{"compound": "InBr₃", "space_group": "No. 12", "system": "nanosheet, N = 2 layers", "method": "HSE06+D3", "ionization energy [eV]": 8.14}